SiC [I212121] (at 15 GPa) was studied in r2SCAN, where its longest C bond length in the first coordination shell equals 1.586 Å and its volumetric strain equals -6.724 %.